Relaxed structures from a DFT study of the etch step (*N)2SiF2 + COF2(g) → (*N)SiF3 + *N(COF) (COF2 breaking the Si-N back bond; once the site has reacted with 1 HF; the site also has a dative bond to *NH2) on β-Si3N4(0001) with 6.0 F and 6.0 NH per nm²

They can include metastable forms, forms that only their symmetry keeps from distorting, and reference structures, such as a clean host or a free molecule. Many lattices were held, and may come from another functional. Learned potentials proposed many of the starting structures, and made any amorphous part.

A slab (1 C, 12 F, 28 H, 60 N, 1 O and 45 Si atoms), relaxed in r2SCAN+rVV10 with the first 60 atoms held:
147
Lattice="13.1581 0 0 -6.5791 11.3953 0 0 0 25" pbc="T T F"
H 10.907 0.976 6
H 6.859 1.361 6
H 1.971 1.461 6
H 4.328 4.775 6
H 0.28 5.159 6
H 8.55 5.26 6
H -2.251 8.573 6
H 6.859 8.958 6
H 1.971 9.058 6
H 4.546 1.866 6.36
H -0.657 2.727 6.36
H 9.269 3.005 6.359
H -2.033 5.664 6.36
H 5.922 6.525 6.36
H 2.689 6.803 6.359
H 4.546 9.463 6.36
H -0.657 10.323 6.36
H -3.89 10.602 6.359
N 8.772 0 7.197
Si 10.487 0.212 7.197
Si 7.731 1.379 7.197
Si 1.52 2.207 7.197
N -0.203 2.392 7.197
N 4.609 2.426 7.197
N 8.752 2.779 7.197
N 2.193 3.798 7.197
Si 3.908 4.011 7.197
Si 1.152 5.177 7.197
Si 8.099 6.006 7.197
N -1.97 6.225 7.197
N 6.376 6.191 7.197
N 2.173 6.577 7.197
N -4.386 7.597 7.197
Si -2.672 7.809 7.197
Si 7.731 8.975 7.197
Si 1.52 9.804 7.197
N -0.203 9.989 7.197
N 4.609 10.023 7.197
N -4.406 10.375 7.197
N 4.386 0 8.649
N 10.985 1.02 8.649
N 1.97 1.372 8.649
N 6.783 1.406 8.649
Si 5.059 1.591 8.649
Si -1.152 2.42 8.649
Si 9.251 3.586 8.649
N -2.193 3.799 8.649
N 4.406 4.818 8.649
N 0.203 5.205 8.649
N 8.549 5.171 8.649
Si -1.52 5.389 8.649
Si 5.427 6.218 8.649
Si 2.672 7.384 8.649
N 4.386 7.597 8.649
N -2.173 8.617 8.649
N 1.97 8.969 8.649
N 6.782 9.003 8.649
Si 5.059 9.188 8.649
Si -1.152 10.017 8.649
Si -3.908 11.183 8.649
Si 10.489 0.189 10.081
Si 7.745 1.372 10.085
Si 1.514 2.187 10.144
N -0.22 2.392 10.09
N 4.627 2.423 10.098
N 8.762 2.785 10.101
N 2.195 3.781 10.11
Si 3.906 4.002 10.087
Si 1.166 5.164 10.087
Si 8.09 6.016 10.088
N -1.944 6.222 10.106
N 6.364 6.195 10.098
N 2.164 6.588 10.103
N -4.382 7.601 10.101
Si -2.667 7.807 10.094
Si 7.744 8.992 10.093
Si 1.504 9.799 10.095
N -0.221 9.984 10.104
N 4.627 10.01 10.103
N -4.405 10.403 10.114
N 2.201 11.384 10.099
N 10.96 1.016 11.532
N 6.807 1.338 11.52
Si -1.209 2.422 11.49
N 4.347 4.865 11.507
N 0.223 5.105 11.538
N 8.571 5.195 11.53
N -2.213 8.637 11.535
N 1.982 8.984 11.54
N 6.79 8.957 11.532
N 1.919 1.387 11.622
Si 5.098 1.609 11.563
Si 9.229 3.604 11.565
Si -1.489 5.397 11.568
Si 5.415 6.216 11.558
Si 2.656 7.389 11.574
Si 5.078 9.179 11.567
Si -1.175 10.024 11.569
Si -3.928 11.22 11.6
N 4.383 0.025 11.666
N -2.201 3.811 11.66
N 4.376 7.601 11.671
N -0.202 2.34 12.95
N 4.808 2.618 12.909
N 8.696 2.728 12.935
N 6.437 6.157 12.931
N -1.946 6.308 12.94
N 2.094 6.526 12.948
N -0.159 9.953 12.948
N 4.619 10.097 12.939
Si 10.434 0.206 12.964
Si 7.721 1.342 12.972
Si 3.93 4.054 12.961
Si 1.19 5.102 12.969
Si 8.119 6.008 12.977
Si -2.692 7.831 12.978
Si 7.723 8.922 12.979
Si 1.523 9.797 12.984
N -4.482 10.313 12.954
N 8.777 7.579 13.13
N 2.18 11.379 13.125
N 2.244 3.765 13.168
Si 1.707 2.119 13.279
H -0.517 1.521 13.477
H -0.482 3.084 13.595
H 4.799 2.088 13.773
H 9.083 3.051 13.814
H -1.9 5.798 13.815
H 5.962 6.365 13.802
H 2.54 6.784 13.824
H 4.628 9.567 13.805
H -0.625 10.204 13.812
H -4.009 10.575 13.812
F 2.942 1.208 13.884
F 10.938 1.041 14.237
F 4.375 4.933 14.217
F 0.146 4.985 14.185
F 8.614 5.175 14.245
F 6.752 8.888 14.246
F 6.787 1.315 14.263
F -2.239 8.664 14.259
F 2.033 8.983 14.255
F 1.078 2.008 14.818
O 2.227 5.708 16.045
C 2.088 4.609 16.443
F 3.013 3.677 16.48
F 0.986 4.109 16.949

A slab (1 C, 12 F, 28 H, 60 N, 1 O and 45 Si atoms), relaxed in r2SCAN+rVV10 with the first 60 atoms held:
147
Lattice="13.1581 0 0 -6.5791 11.3953 0 0 0 25" pbc="T T F"
H 10.907 0.976 6
H 6.859 1.361 6
H 1.971 1.461 6
H 4.328 4.775 6
H 0.28 5.159 6
H 8.55 5.26 6
H -2.251 8.573 6
H 6.859 8.958 6
H 1.971 9.058 6
H 4.546 1.866 6.36
H -0.657 2.727 6.36
H 9.269 3.005 6.359
H -2.033 5.664 6.36
H 5.922 6.525 6.36
H 2.689 6.803 6.359
H 4.546 9.463 6.36
H -0.657 10.323 6.36
H -3.89 10.602 6.359
N 8.772 0 7.197
Si 10.487 0.212 7.197
Si 7.731 1.379 7.197
Si 1.52 2.207 7.197
N -0.203 2.392 7.197
N 4.609 2.426 7.197
N 8.752 2.779 7.197
N 2.193 3.798 7.197
Si 3.908 4.011 7.197
Si 1.152 5.177 7.197
Si 8.099 6.006 7.197
N -1.97 6.225 7.197
N 6.376 6.191 7.197
N 2.173 6.577 7.197
N -4.386 7.597 7.197
Si -2.672 7.809 7.197
Si 7.731 8.975 7.197
Si 1.52 9.804 7.197
N -0.203 9.989 7.197
N 4.609 10.023 7.197
N -4.406 10.375 7.197
N 4.386 0 8.649
N 10.985 1.02 8.649
N 1.97 1.372 8.649
N 6.783 1.406 8.649
Si 5.059 1.591 8.649
Si -1.152 2.42 8.649
Si 9.251 3.586 8.649
N -2.193 3.799 8.649
N 4.406 4.818 8.649
N 0.203 5.205 8.649
N 8.549 5.171 8.649
Si -1.52 5.389 8.649
Si 5.427 6.218 8.649
Si 2.672 7.384 8.649
N 4.386 7.597 8.649
N -2.173 8.617 8.649
N 1.97 8.969 8.649
N 6.782 9.003 8.649
Si 5.059 9.188 8.649
Si -1.152 10.017 8.649
Si -3.908 11.183 8.649
Si 10.489 0.19 10.08
Si 7.746 1.372 10.084
Si 1.513 2.187 10.143
N -0.22 2.395 10.091
N 4.628 2.423 10.1
N 8.761 2.786 10.101
N 2.195 3.781 10.108
Si 3.906 4.003 10.088
Si 1.166 5.163 10.088
Si 8.089 6.015 10.088
N -1.942 6.222 10.107
N 6.364 6.192 10.099
N 2.165 6.588 10.102
N -4.382 7.599 10.101
Si -2.667 7.807 10.094
Si 7.745 8.99 10.091
Si 1.504 9.799 10.094
N -0.22 9.983 10.104
N 4.626 10.01 10.106
N -4.402 10.401 10.112
N 2.2 11.384 10.097
N 10.954 1.024 11.525
N 6.807 1.336 11.52
Si -1.21 2.423 11.49
N 4.345 4.867 11.51
N 0.224 5.105 11.542
N 8.571 5.194 11.529
N -2.212 8.637 11.536
N 1.985 8.984 11.539
N 6.793 8.954 11.53
N 1.918 1.382 11.618
Si 5.099 1.61 11.565
Si 9.228 3.602 11.566
Si -1.488 5.398 11.57
Si 5.417 6.216 11.56
Si 2.661 7.39 11.57
Si 5.082 9.184 11.572
Si -1.173 10.025 11.569
Si -3.926 11.216 11.598
N 4.384 0.026 11.667
N -2.202 3.813 11.663
N 4.38 7.603 11.674
N 4.814 2.623 12.912
N 8.691 2.729 12.935
N 6.438 6.149 12.933
N -1.938 6.309 12.943
N 2.103 6.522 12.944
N -0.157 9.95 12.947
N 4.638 10.115 12.942
Si 10.435 0.216 12.962
Si 7.722 1.339 12.971
N -0.199 2.337 12.95
Si 3.926 4.054 12.964
Si 1.194 5.099 12.971
Si 8.122 6.005 12.977
Si -2.689 7.829 12.978
Si 7.727 8.916 12.975
Si 1.525 9.797 12.983
N -4.481 10.309 12.952
N 8.782 7.575 13.128
N 2.182 11.377 13.121
N 2.241 3.757 13.156
Si 1.71 2.114 13.268
H -0.513 1.512 13.469
H -0.484 3.074 13.602
H 4.808 2.092 13.776
H 9.091 3.041 13.812
H -1.884 5.802 13.819
H 5.969 6.382 13.801
H 2.567 6.791 13.806
H 4.743 9.635 13.83
H -0.621 10.206 13.812
H -4.004 10.565 13.809
F 2.947 1.208 13.877
F 10.915 1.089 14.213
F 4.342 4.937 14.231
F 0.178 5.014 14.21
F 8.619 5.173 14.246
F 6.75 8.857 14.235
F 6.786 1.305 14.261
F -2.239 8.663 14.261
F 2.027 8.981 14.256
F 1.079 1.975 14.815
F -4.817 10.858 16.044
O 6.139 11.165 16.027
C 0.63 0.016 16.444
F 0.915 0.847 17.418

A slab (1 C, 12 F, 28 H, 60 N, 1 O and 45 Si atoms), relaxed in r2SCAN+rVV10 with the first 60 atoms held:
147
Lattice="13.1581 0 0 -6.5791 11.3953 0 0 0 25" pbc="T T F"
H 10.907 0.976 6
H 6.859 1.361 6
H 1.971 1.461 6
H 4.328 4.775 6
H 0.28 5.159 6
H 8.55 5.26 6
H -2.251 8.573 6
H 6.859 8.958 6
H 1.971 9.058 6
H 4.546 1.866 6.36
H -0.657 2.727 6.36
H 9.269 3.005 6.359
H -2.033 5.664 6.36
H 5.922 6.525 6.36
H 2.689 6.803 6.359
H 4.546 9.463 6.36
H -0.657 10.323 6.36
H -3.89 10.602 6.359
N 8.772 0 7.197
Si 10.487 0.212 7.197
Si 7.731 1.379 7.197
Si 1.52 2.207 7.197
N -0.203 2.392 7.197
N 4.609 2.426 7.197
N 8.752 2.779 7.197
N 2.193 3.798 7.197
Si 3.908 4.011 7.197
Si 1.152 5.177 7.197
Si 8.099 6.006 7.197
N -1.97 6.225 7.197
N 6.376 6.191 7.197
N 2.173 6.577 7.197
N -4.386 7.597 7.197
Si -2.672 7.809 7.197
Si 7.731 8.975 7.197
Si 1.52 9.804 7.197
N -0.203 9.989 7.197
N 4.609 10.023 7.197
N -4.406 10.375 7.197
N 4.386 0 8.649
N 10.985 1.02 8.649
N 1.97 1.372 8.649
N 6.783 1.406 8.649
Si 5.059 1.591 8.649
Si -1.152 2.42 8.649
Si 9.251 3.586 8.649
N -2.193 3.799 8.649
N 4.406 4.818 8.649
N 0.203 5.205 8.649
N 8.549 5.171 8.649
Si -1.52 5.389 8.649
Si 5.427 6.218 8.649
Si 2.672 7.384 8.649
N 4.386 7.597 8.649
N -2.173 8.617 8.649
N 1.97 8.969 8.649
N 6.782 9.003 8.649
Si 5.059 9.188 8.649
Si -1.152 10.017 8.649
Si -3.908 11.183 8.649
Si 10.489 0.189 10.081
Si 7.745 1.373 10.085
Si 1.514 2.187 10.145
N -0.221 2.392 10.091
N 4.628 2.423 10.099
N 8.761 2.786 10.102
N 2.195 3.781 10.108
Si 3.906 4.002 10.087
Si 1.166 5.164 10.087
Si 8.089 6.016 10.088
N -1.944 6.222 10.106
N 6.364 6.193 10.098
N 2.164 6.589 10.103
N -4.383 7.6 10.102
Si -2.668 7.806 10.094
Si 7.744 8.992 10.092
Si 1.504 9.799 10.094
N -0.221 9.984 10.104
N 4.626 10.01 10.103
N -4.404 10.403 10.114
N 2.2 11.384 10.098
N 10.959 1.017 11.531
N 6.807 1.337 11.521
Si -1.209 2.421 11.491
N 4.348 4.864 11.508
N 0.223 5.105 11.538
N 8.57 5.195 11.53
N -2.214 8.637 11.535
N 1.983 8.985 11.54
N 6.79 8.957 11.531
N 1.92 1.388 11.623
Si 5.097 1.608 11.564
Si 9.229 3.604 11.566
Si -1.488 5.397 11.568
Si 5.416 6.215 11.559
Si 2.656 7.389 11.575
Si 5.078 9.178 11.566
Si -1.175 10.024 11.569
Si -3.928 11.22 11.601
N 4.383 0.024 11.667
N -2.201 3.811 11.661
N 4.377 7.6 11.672
N 4.805 2.615 12.91
N 8.694 2.728 12.936
N 6.437 6.157 12.931
N -1.944 6.309 12.94
N 2.093 6.527 12.949
N -0.158 9.952 12.948
N 4.62 10.097 12.938
Si 10.434 0.206 12.963
Si 7.721 1.342 12.972
N -0.201 2.336 12.951
Si 3.931 4.053 12.962
Si 1.19 5.103 12.969
Si 8.12 6.008 12.977
Si -2.692 7.831 12.978
Si 7.723 8.922 12.977
Si 1.523 9.798 12.983
N -4.481 10.312 12.954
N 8.777 7.579 13.131
N 2.18 11.38 13.126
N 2.245 3.767 13.163
Si 1.707 2.124 13.28
H -0.512 1.512 13.473
H -0.485 3.075 13.6
H 4.795 2.084 13.774
H 9.078 3.054 13.815
H -1.885 5.804 13.817
H 5.964 6.37 13.802
H 2.536 6.786 13.826
H 4.63 9.568 13.804
H -0.624 10.203 13.813
H -4.011 10.574 13.812
F 2.932 1.205 13.89
F 10.94 1.042 14.235
F 4.375 4.927 14.22
F 0.145 4.984 14.185
F 8.615 5.175 14.245
F 6.751 8.886 14.244
F 6.787 1.312 14.263
F -2.238 8.662 14.26
F 2.033 8.986 14.256
F 1.079 2.034 14.823
O 2.218 5.681 16.046
F 2.96 3.646 16.536
C 2.054 4.595 16.47
F 0.938 4.131 16.982

A slab (1 C, 12 F, 28 H, 60 N, 1 O and 45 Si atoms), relaxed in r2SCAN+rVV10 with the first 60 atoms held:
147
Lattice="13.1581 0 0 -6.5791 11.3953 0 0 0 25" pbc="T T F"
H 10.907 0.976 6
H 6.859 1.361 6
H 1.971 1.461 6
H 4.328 4.775 6
H 0.28 5.159 6
H 8.55 5.26 6
H -2.251 8.573 6
H 6.859 8.958 6
H 1.971 9.058 6
H 4.546 1.866 6.36
H -0.657 2.727 6.36
H 9.269 3.005 6.359
H -2.033 5.664 6.36
H 5.922 6.525 6.36
H 2.689 6.803 6.359
H 4.546 9.463 6.36
H -0.657 10.323 6.36
H -3.89 10.602 6.359
N 8.772 0 7.197
Si 10.487 0.212 7.197
Si 7.731 1.379 7.197
Si 1.52 2.207 7.197
N -0.203 2.392 7.197
N 4.609 2.426 7.197
N 8.752 2.779 7.197
N 2.193 3.798 7.197
Si 3.908 4.011 7.197
Si 1.152 5.177 7.197
Si 8.099 6.006 7.197
N -1.97 6.225 7.197
N 6.376 6.191 7.197
N 2.173 6.577 7.197
N -4.386 7.597 7.197
Si -2.672 7.809 7.197
Si 7.731 8.975 7.197
Si 1.52 9.804 7.197
N -0.203 9.989 7.197
N 4.609 10.023 7.197
N -4.406 10.375 7.197
N 4.386 0 8.649
N 10.985 1.02 8.649
N 1.97 1.372 8.649
N 6.783 1.406 8.649
Si 5.059 1.591 8.649
Si -1.152 2.42 8.649
Si 9.251 3.586 8.649
N -2.193 3.799 8.649
N 4.406 4.818 8.649
N 0.203 5.205 8.649
N 8.549 5.171 8.649
Si -1.52 5.389 8.649
Si 5.427 6.218 8.649
Si 2.672 7.384 8.649
N 4.386 7.597 8.649
N -2.173 8.617 8.649
N 1.97 8.969 8.649
N 6.782 9.003 8.649
Si 5.059 9.188 8.649
Si -1.152 10.017 8.649
Si -3.908 11.183 8.649
Si 10.491 0.19 10.081
Si 7.747 1.372 10.084
Si 1.511 2.186 10.145
N -0.222 2.395 10.09
N 4.63 2.424 10.099
N 8.761 2.786 10.101
N 2.194 3.779 10.11
Si 3.905 4.002 10.087
Si 1.165 5.162 10.089
Si 8.088 6.016 10.089
N -1.942 6.224 10.106
N 6.363 6.192 10.099
N 2.164 6.587 10.102
N -4.382 7.6 10.102
Si -2.667 7.808 10.094
Si 7.745 8.992 10.092
Si 1.504 9.799 10.094
N -0.22 9.983 10.104
N 4.627 10.01 10.104
N -4.401 10.401 10.113
N 2.202 11.383 10.099
N 10.961 1.019 11.531
N 6.811 1.334 11.52
Si -1.212 2.428 11.49
N 4.341 4.867 11.508
N 0.224 5.105 11.543
N 8.566 5.196 11.531
N -2.213 8.638 11.536
N 1.983 8.982 11.54
N 6.793 8.958 11.532
N 1.913 1.379 11.62
Si 5.104 1.611 11.564
Si 9.226 3.605 11.565
Si -1.489 5.4 11.569
Si 5.415 6.215 11.56
Si 2.658 7.387 11.571
Si 5.081 9.179 11.567
Si -1.173 10.025 11.569
Si -3.923 11.217 11.599
N 4.386 0.028 11.664
N 10.952 3.816 11.655
N 4.378 7.601 11.671
N -0.206 2.362 12.946
N 4.827 2.628 12.909
N 8.696 2.728 12.935
N 6.434 6.154 12.935
N -1.945 6.31 12.941
N 2.103 6.518 12.945
N -0.157 9.953 12.947
N 4.622 10.097 12.938
Si 10.438 0.207 12.964
Si 7.725 1.34 12.972
Si 3.922 4.046 12.956
Si 1.193 5.094 12.974
Si 8.118 6.009 12.978
Si -2.692 7.832 12.979
Si 7.726 8.925 12.979
Si 1.525 9.798 12.982
N -4.476 10.314 12.956
N 8.776 7.58 13.13
N 2.184 11.378 13.127
N 2.239 3.75 13.169
Si 1.708 2.1 13.277
H -0.525 1.551 13.482
H -0.479 3.113 13.585
H 4.817 2.096 13.771
H 9.075 3.057 13.816
H -1.895 5.802 13.817
H 5.968 6.392 13.804
H 2.54 6.804 13.814
H 4.646 9.575 13.807
H -0.62 10.211 13.812
H -4.011 10.583 13.816
F 2.976 1.221 13.868
F 10.943 1.043 14.235
F 4.35 4.931 14.225
F 0.169 5.013 14.207
F 8.618 5.175 14.244
F 6.752 8.889 14.243
F 6.789 1.307 14.261
F -2.237 8.662 14.261
F 2.032 8.98 14.253
F 1.061 1.89 14.788
F 2.358 5.725 16.085
F 2.977 3.728 16.481
C 3.313 4.988 16.636
O 4.267 5.4 17.178

A slab (1 C, 12 F, 28 H, 60 N, 1 O and 45 Si atoms), relaxed in r2SCAN+rVV10 with the first 60 atoms held:
147
Lattice="13.1581 0 0 -6.5791 11.3953 0 0 0 25" pbc="T T F"
H 10.907 0.976 6
H 6.859 1.361 6
H 1.971 1.461 6
H 4.328 4.775 6
H 0.28 5.159 6
H 8.55 5.26 6
H -2.251 8.573 6
H 6.859 8.958 6
H 1.971 9.058 6
H 4.546 1.866 6.36
H -0.657 2.727 6.36
H 9.269 3.005 6.359
H -2.033 5.664 6.36
H 5.922 6.525 6.36
H 2.689 6.803 6.359
H 4.546 9.463 6.36
H -0.657 10.323 6.36
H -3.89 10.602 6.359
N 8.772 0 7.197
Si 10.487 0.212 7.197
Si 7.731 1.379 7.197
Si 1.52 2.207 7.197
N -0.203 2.392 7.197
N 4.609 2.426 7.197
N 8.752 2.779 7.197
N 2.193 3.798 7.197
Si 3.908 4.011 7.197
Si 1.152 5.177 7.197
Si 8.099 6.006 7.197
N -1.97 6.225 7.197
N 6.376 6.191 7.197
N 2.173 6.577 7.197
N -4.386 7.597 7.197
Si -2.672 7.809 7.197
Si 7.731 8.975 7.197
Si 1.52 9.804 7.197
N -0.203 9.989 7.197
N 4.609 10.023 7.197
N -4.406 10.375 7.197
N 4.386 0 8.649
N 10.985 1.02 8.649
N 1.97 1.372 8.649
N 6.783 1.406 8.649
Si 5.059 1.591 8.649
Si -1.152 2.42 8.649
Si 9.251 3.586 8.649
N -2.193 3.799 8.649
N 4.406 4.818 8.649
N 0.203 5.205 8.649
N 8.549 5.171 8.649
Si -1.52 5.389 8.649
Si 5.427 6.218 8.649
Si 2.672 7.384 8.649
N 4.386 7.597 8.649
N -2.173 8.617 8.649
N 1.97 8.969 8.649
N 6.782 9.003 8.649
Si 5.059 9.188 8.649
Si -1.152 10.017 8.649
Si -3.908 11.183 8.649
Si 10.491 0.19 10.081
Si 7.747 1.372 10.083
Si 1.511 2.186 10.145
N -0.221 2.394 10.09
N 4.63 2.425 10.098
N 8.76 2.787 10.101
N 2.195 3.779 10.11
Si 3.905 4.002 10.088
Si 1.165 5.162 10.089
Si 8.088 6.016 10.088
N -1.943 6.223 10.107
N 6.363 6.191 10.099
N 2.165 6.587 10.103
N -4.383 7.6 10.102
Si -2.667 7.807 10.094
Si 7.744 8.992 10.092
Si 1.505 9.8 10.094
N -0.22 9.984 10.104
N 4.628 10.011 10.103
N -4.402 10.401 10.113
N 2.202 11.384 10.098
N 10.963 1.018 11.532
N 6.81 1.335 11.519
Si -1.211 2.428 11.49
N 4.344 4.866 11.512
N 0.222 5.099 11.542
N 8.564 5.196 11.532
N -2.213 8.637 11.536
N 1.984 8.985 11.538
N 6.792 8.959 11.533
N 1.914 1.381 11.621
Si 5.102 1.608 11.561
Si 9.226 3.605 11.565
Si -1.488 5.398 11.568
Si 5.414 6.217 11.559
Si 2.657 7.389 11.572
Si 5.08 9.18 11.566
Si -1.174 10.024 11.568
Si -3.925 11.218 11.599
N 4.385 0.026 11.663
N 10.951 3.815 11.657
N 4.378 7.602 11.669
N -0.205 2.359 12.947
N 4.821 2.621 12.906
N 8.695 2.729 12.936
N 6.432 6.157 12.936
N -1.944 6.308 12.941
N 2.097 6.525 12.942
N -0.157 9.953 12.946
N 4.62 10.097 12.939
Si 10.437 0.207 12.963
Si 7.724 1.342 12.971
Si 3.925 4.044 12.959
Si 1.194 5.1 12.974
Si 8.116 6.009 12.979
Si -2.691 7.83 12.978
Si 7.725 8.925 12.979
Si 1.524 9.8 12.981
N -4.476 10.313 12.956
N 8.777 7.58 13.131
N 2.183 11.381 13.125
N 2.241 3.755 13.165
Si 1.707 2.106 13.278
H -0.524 1.548 13.483
H -0.477 3.11 13.587
H 4.808 2.087 13.767
H 9.088 3.049 13.814
H -1.886 5.804 13.818
H 5.966 6.411 13.799
H 2.47 6.841 13.833
H 4.622 9.565 13.803
H -0.622 10.207 13.811
H -4.007 10.58 13.814
F 2.967 1.218 13.873
F 10.941 1.044 14.235
F 4.366 4.901 14.243
F 0.174 5.014 14.21
F 8.61 5.177 14.248
F 6.753 8.888 14.245
F 6.789 1.31 14.262
F -2.237 8.66 14.261
F 2.032 8.986 14.252
F 1.065 1.92 14.796
O 2.612 6.44 15.974
F 2.435 4.264 16.372
C 3.015 5.437 16.443
F 4.117 5.308 17.145

A slab (1 C, 12 F, 28 H, 60 N, 1 O and 45 Si atoms), relaxed in r2SCAN+rVV10 with the first 60 atoms held:
147
Lattice="13.1581 0 0 -6.5791 11.3953 0 0 0 25" pbc="T T F"
H 10.907 0.976 6
H 6.859 1.361 6
H 1.971 1.461 6
H 4.328 4.775 6
H 0.28 5.159 6
H 8.55 5.26 6
H -2.251 8.573 6
H 6.859 8.958 6
H 1.971 9.058 6
H 4.546 1.866 6.36
H -0.657 2.727 6.36
H 9.269 3.005 6.359
H -2.033 5.664 6.36
H 5.922 6.525 6.36
H 2.689 6.803 6.359
H 4.546 9.463 6.36
H -0.657 10.323 6.36
H -3.89 10.602 6.359
N 8.772 0 7.197
Si 10.487 0.212 7.197
Si 7.731 1.379 7.197
Si 1.52 2.207 7.197
N -0.203 2.392 7.197
N 4.609 2.426 7.197
N 8.752 2.779 7.197
N 2.193 3.798 7.197
Si 3.908 4.011 7.197
Si 1.152 5.177 7.197
Si 8.099 6.006 7.197
N -1.97 6.225 7.197
N 6.376 6.191 7.197
N 2.173 6.577 7.197
N -4.386 7.597 7.197
Si -2.672 7.809 7.197
Si 7.731 8.975 7.197
Si 1.52 9.804 7.197
N -0.203 9.989 7.197
N 4.609 10.023 7.197
N -4.406 10.375 7.197
N 4.386 0 8.649
N 10.985 1.02 8.649
N 1.97 1.372 8.649
N 6.783 1.406 8.649
Si 5.059 1.591 8.649
Si -1.152 2.42 8.649
Si 9.251 3.586 8.649
N -2.193 3.799 8.649
N 4.406 4.818 8.649
N 0.203 5.205 8.649
N 8.549 5.171 8.649
Si -1.52 5.389 8.649
Si 5.427 6.218 8.649
Si 2.672 7.384 8.649
N 4.386 7.597 8.649
N -2.173 8.617 8.649
N 1.97 8.969 8.649
N 6.782 9.003 8.649
Si 5.059 9.188 8.649
Si -1.152 10.017 8.649
Si -3.908 11.183 8.649
N 8.757 0.019 10.09
Si 10.471 0.212 10.086
Si 7.727 1.407 10.1
N -0.223 2.405 10.11
N 4.616 2.419 10.098
N 8.749 2.813 10.111
Si 3.901 4 10.111
Si 1.164 5.174 10.115
Si 8.088 5.996 10.091
N -1.931 6.221 10.113
N 6.36 6.163 10.101
N 2.172 6.594 10.102
N 8.779 7.575 10.098
Si -2.669 7.8 10.087
Si 7.742 8.951 10.079
Si 1.512 9.828 10.076
N -0.211 9.979 10.092
N 4.617 10.03 10.097
N -4.342 10.309 10.06
Si 1.517 2.16 10.155
N 2.185 3.779 10.178
N 10.846 1.087 11.526
N 1.988 1.278 11.523
N 6.775 1.417 11.542
Si -1.211 2.401 11.525
N 8.596 5.212 11.536
Si 2.69 7.458 11.524
N -2.21 8.642 11.528
N 6.786 8.904 11.511
N 2 9.031 11.513
Si -3.819 11.172 11.455
Si 5.055 1.615 11.58
Si 9.239 3.61 11.584
N 4.345 4.842 11.567
N 0.243 5.19 11.608
Si -1.496 5.401 11.586
Si 5.42 6.22 11.567
N 4.401 7.616 11.631
Si 5.074 9.212 11.566
Si -1.122 9.992 11.565
N -2.184 3.813 11.694
N -2.14 11.384 11.669
F 13.117 0.024 11.909
H 0.62 3.061 12.834
N -0.079 2.32 12.917
N 4.518 2.505 12.941
N 6.467 6.194 12.92
N -1.993 6.309 12.945
N 2.16 6.68 12.932
Si 7.697 8.937 12.949
N -0.127 9.917 12.945
N 4.491 10.08 12.924
N -4.527 10.428 12.917
Si 10.412 0.25 12.97
Si 0.971 0.753 13.012
Si 7.693 1.389 12.997
N 8.656 2.783 12.963
Si 8.147 6.051 12.967
Si -2.678 7.847 12.973
Si 1.562 9.83 12.978
N 8.729 0.033 13.135
Si 3.929 4.077 13.055
Si 1.129 5.385 13.076
N -4.367 7.645 13.118
N 2.215 4.092 13.597
H 4.215 1.897 13.696
H -3.879 10.492 13.703
H -0.537 2.459 13.821
H 9.103 3.057 13.83
H -1.982 5.791 13.817
H 6.003 6.388 13.799
H 2.687 6.924 13.763
H 4.59 9.6 13.811
H -0.587 10.199 13.803
F 2.161 1.291 14.026
F 10.875 1.172 14.185
F 4.566 4.953 14.229
F -2.246 8.727 14.233
F 6.732 8.899 14.206
F 0.116 0.182 14.281
F 6.723 1.356 14.256
F 8.648 5.255 14.254
F 0.131 5.541 14.292
F 2.058 9.034 14.266
C 1.974 3.526 14.836
F 3.146 3.173 15.435
O 0.944 3.355 15.404
